second transition state in the aqueous cleavage of the Si-O bond of Si(OH)3-OB(OH)3⁻ (a cluster model of borosilicate glass) by F⁻, 3 further explicit waters, etchant at 1 mol/L, associative path; at this point: H transfer | B3LYP-D4/C-PCM (remark: continuum solvation is poor at so high a charge) | Si–O distance to the leaving group: 1.862 angstrom | unsigned wavenumber of the imaginary mode: 368 cm-1